DFT results

[r2SCAN] La3Fe2Si7 [Cmmm, no. 65]: NN Fe–Si separation = 2.28 Å, NN La–Si separation = 2.99 Å
[r2SCAN] CaNi5In [R-3m, no. 166]: Ni–Ni nearest-neighbor distance = 2.40 Å, NN Ni–In separation = 2.61 Å, NN Ca–Ni separation = 2.79 Å
[r2SCAN+rVV10] CH4NaO7P2Sm [P2_1/c, no. 14]: NN H–O separation = 0.97 Å, NN H–C separation = 1.09 Å, NN P–O separation = 1.51 Å, NN Sm–O separation = 2.31 Å, NN Na–O separation = 2.34 Å
[r2SCAN] V2Ru3Ge2 [R3m, no. 160]: NN V–Ru separation = 2.44 Å, NN Ru–Ge separation = 2.46 Å
[r2SCAN] Li2SrRu2O7 [I4/mmm, no. 139]: NN Ru–O separation = 1.85 Å, NN Li–O separation = 1.99 Å, NN Sr–O separation = 2.72 Å
[r2SCAN] Sc5CoAl4 [P4/mmm]: NN Sc–Co separation = 2.76 Å, NN Sc–Al separation = 2.92 Å
[r2SCAN] MoPt2Zn [P4/mmm, no. 123]: NN Pt–Zn separation = 2.71 Å, NN Mo–Pt separation = 2.77 Å
[r2SCAN] HfTi5In6 [Immm, no. 71]: Ti–Ti nearest-neighbor distance = 2.97 Å, In–In nearest-neighbor distance = 2.98 Å, NN Hf–Ti separation = 3.02 Å
[r2SCAN] ordered Ba0.375Sr0.25Ca0.375 [Pmmn, no. 59]: NN Ba–Ca separation = 4.12 Å, Ca–Ca nearest-neighbor distance = 4.16 Å, NN Ba–Sr separation = 4.17 Å, NN Sr–Ca separation = 4.17 Å
[r2SCAN] VCr2Pd9 [P4/mmm, no. 123]: Pd–Pd nearest-neighbor distance = 2.72 Å, NN V–Pd separation = 2.72 Å, NN Cr–Pd separation = 2.74 Å
[r2SCAN] NiIr2 [Immm, no. 71]: Ir–Ir nearest-neighbor distance = 2.59 Å, NN Ni–Ir separation = 2.63 Å
[r2SCAN] ordered Mg0.5Zn1.5Hf [P4/mmm, no. 123]: NN Mg–Zn separation = 2.82 Å, NN Hf–Zn separation = 2.88 Å
[r2SCAN] Sc3MgO [Cmcm, no. 63]: NN Sc–O separation = 2.24 Å, NN Sc–Mg separation = 3.01 Å
[r2SCAN] NaSn5 [P-42_1m, no. 113]: Sn–Sn nearest-neighbor distance = 2.82 Å, NN Na–Sn separation = 3.09 Å
[r2SCAN+rVV10] BaAgAsTe3 [P21/m]: NN As–Te separation = 2.70 Å, NN Ag–Te separation = 2.88 Å, NN Ba–Te separation = 3.44 Å
[r2SCAN+U] NiInPuO6 [P-31c, no. 163]: NN Pu–O separation = 2.01 Å, NN Ni–O separation = 2.05 Å, NN In–O separation = 2.18 Å